Calculations on Ta2Zn4O9 (P-3c1) ((0001) in-plane biaxial strain of -0.5%) with r²SCAN yield a m_e* of 0.54 m₀.

Calculations on ordered W0.5Mo0.5S2 (R3m) with r2SCAN+rVV10 yield a m_e* of 0.60 m₀.

Calculations on ZrSi2O6 (C222) (under an applied pressure of 2 GPa) with GGA-PBEsol yield a m_e* of 0.59 m₀.

With rev-vdW-DF2, we obtain for ordered Mo0.25W0.75S1.5Se0.5 (Cm) (uniaxial strain ∥ [001]: +1.6%) (remark: doubtful) a m_e* of 0.55 m₀.

Calculations on LaLuAl2O6 (Imm2) with revTPSS yield a m_e* of 0.76 m₀.

Calculations on Pb2Sc2Te5 (Cm) with GGA-PBEsol yield a m_e* of 0.69 m₀.

With r²SCAN, we obtain for Pb3STe2 (I4/mmm) ((001) in-plane biaxial strain of -0.8%) a m_e* of 0.20 m₀.

Calculations on ordered W0.5Mo0.5Te2 (P-6m2) ((0001) in-plane biaxial strain of +4.5%) with WC (remark: doubtful: the gap is so narrow that the bands may be inverted) yield a m_e* of 0.69 m₀.

With DFT-LDA, we obtain for ordered Ba0.5Sr0.5HfO3 (P4/mmm) (shear strain of +4.5% between the [001] and [110] directions) (remark: doubtful: the result may have an error that comes from the set-up or the analysis) a m_e* of 0.44 m₀.

Calculations on CrI2 (P21) ((010) in-plane biaxial strain of +3%) with r2SCAN+D3(BJ) (remark: doubtful) yield a m_e* of 1.29 m₀.

Calculations on VLiCs2O4 (Cmc21) with GGA-PBE (remark: doubtful) yield a m_e* of 4.15 m₀.

With GGA-PBEsol, we obtain for ilmenite NaSbO3 a m_e* of 0.39 m₀.

With rev-vdW-DF2, we obtain for ZnPbO2 (P4/nmm) a m_e* of 0.25 m₀.

With DFT-LDA, we obtain for Mg6S5Se (P3m1) (+2% (10-10) biaxial strain, out-of-plane dimension fixed) a m_e* of 0.22 m₀.

With r²SCAN, we obtain for MgSnGe2O4 (I4mm) a m_e* of 0.60 m₀.

With PBE+D3(BJ), we obtain for CdSnO2 (P4mm) (using the SnZnO2 cell parameters) a m_e* of 0.34 m₀.